Computed values

Ti4TaRu3Al2 in P4mm, (110) surface, 6.4 Å film / r²SCAN / surface energy: 2.12 J/m²
AlPt₂Mg (110) surface in P4/mmm, #123, 8.2 Å film / HSE12s+SOC (remark: doubtful: it includes the strain energy of another functional's geometry) / surface energy: 1.58 J/m²
CaAg3Ga3 in P21/m, (001) surface, 8.9 Å film / vdW-DF-C09 (remark: doubtful: it includes the strain energy of another functional's geometry) / surface energy: 1.18 J/m²
Mo₄Ta₅Hf (110) surface in P4/mmm, #123, 4.5 Å film / SevenNet-l3i5 (machine-learned potential) / surface energy: 1.97 J/m²
ordered In₀.₅Al₀.₅As₀.₅Sb₀.₅ (100) surface in Pmmn, #59, 7.5 Å film / HSE06 (remark: doubtful: it includes the strain energy of another functional's geometry) / surface energy: 0.33 J/m²
NbK₂FrO₄ (100) surface in I4̄2m, #121, 13.0 Å film / PET-MAD-S 1.6 (machine-learned potential) / surface energy: 0.36 J/m²
Al₂GaAs₃ (010) surface in Cmc2₁, #36, 10.4 Å film / LDA (remark: doubtful: it includes the strain energy of another functional's geometry) / surface energy: 0.76 J/m²
Ti5CN4 in I4/mmm, (110) surface, 8.4 Å film / HSE12s (remark: doubtful: it includes the strain energy of another functional's geometry) / surface energy: 1.56 J/m²
Al2NP in Pmc21, (110) surface, 9.0 Å film / LDA (remark: doubtful: it includes the strain energy of another functional's geometry) / surface energy: 1.03 J/m²
MnCuGa in P-62m, (10-10) surface, 8.1 Å film / vdW-DF-cx (remark: doubtful: it includes the strain energy of another functional's geometry) / surface energy: 1.95 J/m²
ordered InP₀.₂As₀.₄Sb₀.₄ (100) surface in I4̄m2, #119, 4.4 Å film / PET-OMat-S (machine-learned potential) / surface energy: 0.34 J/m²
TaZrC₂ (101) surface in P4/nmm, #129, 9.1 Å film / MACE-MPA-0 (machine-learned potential) / surface energy: 3.22 J/m²
Bi₂Ni₂HfMg (110) surface in I4̄2d, #122, 4.4 Å film / r²SCAN / surface energy: 1.11 J/m²
Rh₆Sc₂B (111) surface in Fm3̄m, #225, 4.6 Å film / r²SCAN / surface energy: 2.25 J/m²
ScSbSe (110) surface in P4/nmm, #129, 8.0 Å film / SCAN+rVV10 (remark: doubtful: it includes the strain energy of another functional's geometry) / surface energy: 0.66 J/m²
Co₃RbO₆ (010) surface in C2/m, #12, 4.2 Å film / PBEsol / surface energy: 1.21 J/m²
Al₆WNb (010) surface in C2/m, #12, 7.7 Å film / PBEsol / surface energy: 1.98 J/m²
BiNa₂Cs (110) surface in Fm3̄m, #225, 5.7 Å film / r²SCAN (remark: doubtful: the cells may differ in a second way, such as a distortion that only some of them made, so their differences needn't come from the stated change) / surface energy: 0.13 J/m²
CuPd₅Mg₄ (101) surface in P4/mmm, #123, 12.3 Å film / MACE-MPA-0 (machine-learned potential) / surface energy: 1.48 J/m²
Ba2NH in P-3m1, (11-20) surface, 7.7 Å film / PET-OMAD-S (machine-learned potential) / surface energy: 0.34 J/m²
Co₄Ir (101) surface in I4/m, #87, 8.9 Å film / PBEsol / surface energy: 2.89 J/m²
MnPt2Zn8 in Immm, (010) surface, 10.5 Å film / r²SCAN (remark: not the ground state) / surface energy: 0.92 J/m²
Hf2Ga5 in P4/mbm, (100) surface, 4.7 Å film / r²SCAN (remark: doubtful: it includes the strain energy of another functional's geometry) / surface energy: 1.61 J/m²
Zn₆TiZr₅ (010) surface in Cmmm, #65, 13.8 Å film / r²SCAN / surface energy: 1.83 J/m²
Ag₂Ca₃Ba₂ (110) surface in C2/m, #12, 12.6 Å film / MS0 (remark: doubtful: it includes the strain energy of another functional's geometry) / surface energy: 0.50 J/m²
Ni₂TbP₂ (100) surface in I4/mmm, #139, 7.7 Å film / SevenNet-0 (machine-learned potential) / surface energy: 1.16 J/m²
ordered Ta₀.₇₅Nb₀.₂₅P (100) surface in Imm2, #44, 4.9 Å film / HSEsol (remark: doubtful: it includes the strain energy of another functional's geometry) / surface energy: 2.78 J/m²
VWO₄ (010) surface in Pmn2₁, #31, 9.4 Å film / r²SCAN / surface energy: 1.12 J/m²
AlSb (aluminium antimonide) in Cm, #8, (010) surface plane, 9.6 Å film / PET-MAD-S 1.6 (machine-learned potential) / surface energy: 0.20 J/m²
ZnFe₈ (100) surface in I4/mmm, #139, 8.4 Å film / HSE06 (remark: doubtful: it includes the strain energy of another functional's geometry) / surface energy: 2.01 J/m²
Ti₂HfC₂ (112̄0) surface in R3̄m, #166, 4.7 Å film / PBEsol / surface energy: 3.05 J/m²
GaRu₃Sc₄ (101̄0) surface in R3̄m, #166, 3.9 Å film / HSE06 (remark: doubtful: it includes the strain energy of another functional's geometry) / surface energy: 1.84 J/m²